{"compound": "KAlF4", "space_group": "I-4m2", "system": "+4.5% shear, axes [100] and [001]", "method": "PBEsol", "total energy per atom referenced to zero strain [meV/atom]": 1.410, "shear stress [GPa]": 0.659}
{"compound": "SnGe2Si3N8", "space_group": "Pm", "system": "-3% [100] uniaxial strain", "method": "SevenNet-0 (machine-learned potential)", "total energy per atom referenced to zero strain [meV/atom]": 5.419, "uniaxial stress (tension positive) [GPa]": -4.613}
{"compound": "InAl3P2As2", "space_group": "Pmm2", "system": "+1.6% [100] uniaxial strain, lateral dimensions fixed", "method": "GFN1-xTB (tight binding)", "total energy per atom referenced to zero strain [meV/atom]": 1.884, "uniaxial stress (tension positive) [GPa]": 1.661}
{"compound": "W7Mo", "space_group": "P-4m2", "system": "+1% [110] uniaxial strain", "method": "EAM (force field)", "total energy per atom referenced to zero strain [meV/atom]": 1.659, "uniaxial stress (tension positive) [GPa]": 3.218}
{"compound": "CsH2AsO4", "space_group": "P2_1/m", "system": "+0.5% [100] uniaxial strain", "method": "MACE-MPA-0 (machine-learned potential)", "total energy per atom referenced to zero strain [meV/atom]": 0.077, "uniaxial stress (tension positive) [GPa]": 0.296}
{"compound": "InNO4", "space_group": "P3_221", "system": "-1% [11-20] uniaxial strain", "method": "SevenNet-0 (machine-learned potential)", "total energy per atom referenced to zero strain [meV/atom]": 0.095, "uniaxial stress (tension positive) [GPa]": -0.264}
{"compound": "α-cristobalite SiO2", "space_group": "P4_12_12", "system": "-1.5% [001] uniaxial strain", "method": "SevenNet-0 (machine-learned potential)", "total energy per atom referenced to zero strain [meV/atom]": 0.444, "uniaxial stress (tension positive) [GPa]": -0.620}
{"compound": "HfTaNbZrO8", "space_group": "Cmm2", "system": "+1% [100] uniaxial strain", "method": "r2SCAN", "total energy per atom referenced to zero strain [meV/atom]": 1.349, "uniaxial stress (tension positive) [GPa]": 3.810}
{"compound": "TlTi5S8", "space_group": "C2/m", "system": "+2.4% biaxial strain in the (001) plane, other dimensions held", "method": "r2SCAN", "total energy per atom referenced to zero strain [meV/atom]": 8.842, "average in-plane normal stress (+ tensile, − compressive) [GPa]": 3.311}
{"compound": "FeAu7", "space_group": "I4/mmm", "system": "-1% [110] uniaxial strain", "method": "PET-OMat-S (machine-learned potential)", "total energy per atom referenced to zero strain [meV/atom]": 0.139, "uniaxial stress (tension positive) [GPa]": -0.224}
{"compound": "sphalerite (ZnS)", "system": "-1% [110] uniaxial strain", "method": "r²SCAN+D3(BJ)", "total energy per atom referenced to zero strain [meV/atom]": 0.700, "uniaxial stress (tension positive) [GPa]": -1.018}
{"compound": "Zn2SeTe", "space_group": "R3m", "system": "(0001) biaxial strain, ε = +2.4%", "method": "PBEsol", "total energy per atom referenced to zero strain [meV/atom]": 8.401}